DFT results

orthorhombic NOPF$_6$ (P2$_1$2$_1$2$_1$)
functional: DFT-HSE06
calculated bandgap: 4.90 eV

Cu2GaAlSe4 (I-42m)
functional: DD-RSH-CAM with spin-orbit coupling
calculated bandgap: 1.82 eV
lab value: CuAl0.5Ga0.5Se2 (alloy): band gap = 2.21 eV (single crystal, 10 K, from A exciton series, wavelength-modulated reflectivity)

monoclinic V$_2$TiCrRbO$_8$ (Cm)
functional: r²SCAN+U
calculated bandgap: 1.14 eV

elpasolite ErNaCs$_2$F$_6$
functional: DFT-r2SCAN
remark: 4f levels left out
calculated bandgap: 8.10 eV

monoclinic AlGeO$_3$ (C2/m)
functional: G0W0 with spin-orbit coupling
calculated bandgap: 7.05 eV

orthorhombic IrAlSe$_3$ (Pnma)
functional: TASK
calculated bandgap: 1.85 eV

cubic Si$_5$Se$_6$ (F$\bar{4}$3m)
functional: DFT-r2SCAN
calculated bandgap: 1.57 eV

epsilon-MoO$_3$
functional: DFT-HSE06
calculated bandgap: 3.30 eV
lab value: MoO3 (Pnma): band gap = 2.9 eV (crystalline)

orthorhombic Zn$_{22}$Cd$_5$O$_{27}$ (Imm2)
functional: PBE0
calculated bandgap: 2.48 eV

hexagonal TiLaAsO$_6$ (P6$_3$22)
functional: r²SCAN+U
calculated bandgap: 3.40 eV

monoclinic GeSi$_2$O$_6$ (C2)
functional: G0W0 with spin-orbit coupling
calculated bandgap: 7.95 eV

tetragonal ZrNaCs$_2$TeI$_5$ (I4)
functional: DFT-HSE06
calculated bandgap: 2.30 eV

hexagonal WTaN$_2$ (P6$_3$/mmc)
functional: DFT-r2SCAN
calculated bandgap: 0.00 eV

monoclinic ordered Zr$_{0.5}$Ti$_{0.5}$S$_3$ (Pm)
functional: DFT-HSE06
calculated bandgap: 1.47 eV

tetragonal CdLi$_2$SiTe$_4$ (I$\bar{4}$)
functional: DFT-HSE06
calculated bandgap: 2.46 eV

Ag2BeSiO4 (#7)
functional: DFT-HSE06
calculated bandgap: 2.59 eV